First-principles data

1. CO2 adsorbed on hydroxylated monoclinic ZrO2(-111), with 4.5 bridging OH per nm², coverage 0.75 per nm², intact: ωB97M-V//r²SCAN+rVV10 (remark: not checked against measurements; a bond of the surface opens) adsorption energy (negative if bound) -1.20 eV
2. intermediate in the aqueous oxidation of the Si-C bond of Si(OSiH3)3-CH3 (a cluster model of a low-k organosilicate) by H2O2 with F⁻, 3 further explicit waters, etchant at 1 mol/L, its parts already together, multistep oxidation; at this point: adduct: ωB97M-V/SMD//B3LYP-D4 Si-C Wiberg bond order (bond to the leaving group) 0.80, intrinsic atomic orbital charge on the central Si 1.74 e, intrinsic atomic orbital charge on the leaving C -0.90 e
3. reaction 3/2 Al(CH3CH(CH2)CH3)3(g) + CoCp2(g) → CoAl(s) + 1/2 AlCp(g) + 3/2 CpH(g) + 3/2 CH3CH(CH3)CH3(g) + 3 CH3C(CH2)CH3(g): r²SCAN+rVV10//rev-vdW-DF2 (remark: this method missed its lab check, putting depositions too far uphill) electronic reaction energy 0.31 eV, reaction free energy with each gas at 1 bar (200 °C) -2.76 eV, reaction free energy with each gas at 1 bar (300 °C) -3.35 eV, reaction free energy with each gas at 1 bar (400 °C) -3.94 eV
4. scandium trialuminide (Pm-3m, #221), F bound to the Al vacancy, vacancy creation plus F insertion beside 1 Al and 2 Sc, HF dissociating to supply F and give off H2, removed Al at the pure element's chemical potential: r²SCAN+rVV10 on rescaled r²SCAN geometries (remark: not checked against measurements) solution energy (without zero-point energy) 1.03 eV, solution energy (with zero-point energy from r2SCAN) 0.96 eV
5. amorphous Si3N4 surface with 4.3 NH2 and 4.3 NH groups per nm², F atom (bonded to Si of the surface; F-surface Si 1.61 Å) of reacted XeF2 (split into Xe (with no bond to the surface) and 2 × F (on Si)), at a coverage of 0.86/nm²: HSE06 ΔSCF on r²SCAN+rVV10 geometries (remark: not checked against measurements; one small patch, and a learned potential made the glass; the surface is metastable, as it has a lower form; other products may be lower) core-level F 1s binding-energy shift (relative to F bonded to Xe in gaseous XeF2) -0.93 eV
6. free-standing 2H-phase MoTe2 monolayer with one Te atom replaced by OH: HSE06 (remark: the same atoms are lower as another defect; such values missed their lab check) transition level above valence band (+1/0) 0.85 eV, transition level below conduction band (+1/0) 0.72 eV, transition level relative to the vacuum level (+1/0) -4.37 eV, transition level above valence band (0/-1) 1.37 eV, transition level below conduction band (0/-1) 0.20 eV, transition level relative to the vacuum level (0/-1) -3.85 eV
7. HfTe3 (P21/m), r2SCAN structure, axes b < a < c: PBEsol + Boltzmann transport with a constant mean free path (remark: not checked against measurements; without dispersion, so weakly bound layers or chains may lie too far apart) transverse orbital magnetoresistance Δρ/ρ (averaged over three axes, with field times mean free path at 100 T nm) 1.7 %, transverse orbital magnetoresistance Δρ/ρ (averaged over three axes, with field times mean free path at 1000 T nm) 40 %, longitudinal orbital magnetoresistance Δρ/ρ (averaged over three axes, with field times mean free path at 100 T nm) 0.90 %, longitudinal orbital magnetoresistance Δρ/ρ (averaged over three axes, with field times mean free path at 1000 T nm) 14 %
8. Mo3Si (Pm-3n), free-standing 0.55 nm diameter [100] nanowire, 8 atoms per repeat, as Mo6Si2: RPBE on rescaled r²SCAN geometries (remark: not checked against measurements) excess energy over the bulk crystal (0 K) 1.674 eV/atom, excess energy per nominal surface area (0 K) 2.49 J/m²